DFT results

[PBEsol ΔSCF on r2SCAN+rVV10 geometries] clean β-Si₃N₄(0001) surface, surface N atom (bonded to 3 Si, and to B of the adsorbate; 0.1 Å below the adsorbate-free surface's top heavy atom) beside intact adsorbed BCl3, coverage 0.67 per nm² (remark: its lab check passed, but had no case like this; the surface is metastable, as it has a lower form; at best metastable, as a reacted form is lower): EB(N 1s) (adsorbate-free surface E_vac = 0, calibrated to one experimental line) = 404.84 eV, N 1s binding energy shift relative to the substrate peak = 2.02 eV
[PBEsol ΔSCF on r2SCAN+rVV10 geometries] α-cristobalite SiO₂(101) surface with 4.9 single silanol groups per nm², N atom (in C6H20HfN3O3Sn; bonded to 2 C and Hf; one of 2 alike) of the adsorbed product of the step Sn-O-H* + Hf(NMe2)4 → Sn-O-Hf(NMe2)3* + HNMe2 (earlier: SnCl4 binds at O-H and loses Cl as HCl, then H2O replaces the grafted group's Cl with OH, releasing HCl (three times)), coverage 0.61 per nm² (remark: its lab check passed, but had no case like this; the product may have lower forms): EB(N 1s) (adsorbate-free surface E_vac = 0, calibrated to one experimental line) = 403.43 eV